DFT results

crystal & system & theory & remark & result \\
\hline
second intermediate in the aqueous cleavage of the Si-O bond of SiF3-OSi(OH)3 (a cluster model of SiO2) by two HF & 3 further explicit waters, etchant at 1 mol/L, its parts already together, associative path; at this point: adduct & ωB97M-V/SMD//B3LYP-D4 & - & Si-O WBO (bond to leaving group) 0.46; intrinsic atomic orbital (IAO) charge on the Si center 2.00 e; IAO charge on the leaving O -0.97 e \\
fourth intermediate in the aqueous cleavage of the Si-O bond of Si(OSiH3)F2-OSiH3 (a cluster model of SiO2) by water (helped by HF) & 3 further explicit waters, etchant at 1 mol/L, associative path; at this point: adduct & ωB97M-V/SMD//B3LYP-D4 & - & Si-O WBO (bond to leaving group) 0.36; intrinsic atomic orbital (IAO) charge on the Si center 1.98 e; IAO charge on the leaving O -0.84 e \\
the second transition state in the aqueous cleavage of the Si-O bond of Si(OSiH3)2Cl-OSiH3 (a cluster model of SiO2) by HF with H3O⁺ & 3 further explicit waters, etchant at 1 mol/L, its parts already together, associative path; at this point: H transfer & ωB97M-V/SMD//B3LYP-D4 & - & Si-O WBO (bond to leaving group) 0.48; intrinsic atomic orbital (IAO) charge on the Si center 1.83 e; IAO charge on the leaving O -0.90 e \\
intermediate in the aqueous cleavage of the Si-O bond of Si(OH)-O at a corner of the cage Si4O6, whose other corners bear H (a cluster model of SiO2) by HF & 3 further explicit waters, etchant at 1 mol/L, associative path; at this point: adduct & ωB97M-V/SMD//B3LYP-D4 & - & Si-O WBO (bond to leaving group) 0.65; intrinsic atomic orbital (IAO) charge on the Si center 1.90 e; IAO charge on the leaving O -1.01 e; WBI of the newly formed Si–F bond 0.49 \\
third intermediate in the aqueous cleavage of the Si-O bond of SiF2-O in the ring SiF2O(SiH2O)4 (a cluster model of SiO2) by acid hydrolysis with H3O⁺ & 3 further explicit waters, etchant at 1 mol/L, associative path; at this point: adduct & ωB97M-V/SMD//B3LYP-D4 & - & Si-O WBO (bond to leaving group) 0.37; intrinsic atomic orbital (IAO) charge on the Si center 1.99 e; IAO charge on the leaving O -0.83 e \\
third transition state in the aqueous cleavage of the Si-O bond of Si(OSiH3)2F-OSiH3 (a cluster model of SiO2) by water (helped by NH3) & 3 further explicit waters, etchant at 1 mol/L, associative path; at this point: Si-O breaks and H transfer & ωB97M-V/SMD//B3LYP-D4 & - & Si-O WBO (bond to leaving group) 0.19; intrinsic atomic orbital (IAO) charge on the Si center 1.93 e; IAO charge on the leaving O -0.87 e \\
third intermediate in the aqueous cleavage of the Si-O bond of SiF3-OSi(OSiH3)3 (a cluster model of SiO2) by acid hydrolysis with H3O⁺ & 3 further explicit waters, etchant at 1 mol/L, associative path; at this point: adduct & ωB97M-V/SMD//B3LYP-D4 & - & Si-O WBO (bond to leaving group) 0.43; intrinsic atomic orbital (IAO) charge on the Si center 2.04 e; IAO charge on the leaving O -0.88 e \\
intermediate in the aqueous cleavage of the Si-O bond of Si(CH3)(OH)2-OSiH3 (a cluster model of a low-k organosilicate) by acid hydrolysis with H3O⁺ & 3 further explicit waters, etchant at 1 mol/L, associative path; at this point: adduct & ωB97M-V/SMD//B3LYP-D4 & - & Si-O WBO (bond to leaving group) 0.43; intrinsic atomic orbital (IAO) charge on the Si center 1.79 e; IAO charge on the leaving O -0.85 e \\
second transition state in the aqueous cleavage of the Si-O bond of Si(OSiH3)(OH)2-OSiH3 (a cluster model of SiO2) by water (helped by acetic acid) & 3 further explicit waters, etchant at 1 mol/L, associative path; at this point: H transfer & ωB97M-V/SMD//B3LYP-D4 & - & Si-O WBO (bond to leaving group) 0.59; intrinsic atomic orbital (IAO) charge on the Si center 1.86 e; IAO charge on the leaving O -1.04 e \\
first transition state in the aqueous cleavage of the Si-O bond of Si(OSiH3)(OH)F-OSiH3 (a cluster model of SiO2) by acid hydrolysis with H3O⁺ & 3 further explicit waters, etchant at 1 mol/L, associative path; at this point: Si-O forms & ωB97M-V/SMD//B3LYP-D4 & - & Si-O WBO (bond to leaving group) 0.72; intrinsic atomic orbital (IAO) charge on the Si center 1.96 e; IAO charge on the leaving O -1.02 e; Si-O WBO (bond being formed) 0.21 \\
second transition state in the aqueous cleavage of the Si-O bond of Si(OSiH3)(CH3)2-OSiH3 (a cluster model of a low-k organosilicate) by water & 3 further explicit waters, in pure water, associative path; at this point: H transfer & ωB97M-V/SMD//B3LYP-D4 & - & Si-O WBO (bond to leaving group) 0.48; intrinsic atomic orbital (IAO) charge on the Si center 1.66 e; IAO charge on the leaving O -1.01 e \\
fourth transition state in the aqueous cleavage of the Si-O bond of SiF3-OSi(OH)2F (a cluster model of SiO2) by HF2⁻ & 3 further explicit waters, etchant at 1 mol/L, associative path; at this point: Si-O breaks & ωB97M-V/SMD//B3LYP-D4 & - & Si-O WBO (bond to leaving group) 0.05; intrinsic atomic orbital (IAO) charge on the Si center 2.08 e; IAO charge on the leaving O -0.93 e \\
second intermediate in the aqueous cleavage of the Si-O bond of SiF3-OAs(OH)2 (a cluster model of arsenic-doped oxide) by OH⁻ & 3 further explicit waters, etchant at 1 mol/L, associative path; at this point: adduct & ωB97M-V/SMD//B3LYP-D4 & - & Si-O WBO (bond to leaving group) 0.57; intrinsic atomic orbital (IAO) charge on the Si center 1.92 e; IAO charge on the leaving O -0.96 e \\
TS1 for Si–O bond cleavage in Si(OSiH3)F2-OSiH3 (SiO2 cluster model) by aqueous H2PO4⁻ & 3 further explicit waters, etchant at 1 mol/L, associative path; at this point: Si-O forms & ωB97M-V/SMD//B3LYP-D4 & - & Si-O WBO (bond to leaving group) 0.75; intrinsic atomic orbital (IAO) charge on the Si center 2.02 e; IAO charge on the leaving O -1.01 e; Si-O WBO (bond being formed) 0.16 \\
second transition state in the aqueous cleavage of the Si-O bond of Si(CH=CH2)(OH)2-OSiH3 (a cluster model of a low-k film or a silane's monolayer) by OH⁻ & 3 further explicit waters, etchant at 1 mol/L, associative path; at this point: Si-O breaks & ωB97M-V/SMD//B3LYP-D4 & - & Si-O WBO (bond to leaving group) 0.22; intrinsic atomic orbital (IAO) charge on the Si center 1.78 e; IAO charge on the leaving O -1.06 e \\
the first intermediate in the aqueous cleavage of the Si-O bond of SiF3-OB(OH)3⁻ (a cluster model of borosilicate glass) by OH⁻ & 3 further explicit waters, etchant at 1 mol/L, associative path; at this point: adduct & ωB97M-V/SMD//B3LYP-D4 & continuum solvation is poor at so high a charge & Si-O WBO (bond to leaving group) 0.75; intrinsic atomic orbital (IAO) charge on the Si center 1.97 e; IAO charge on the leaving O -0.92 e \\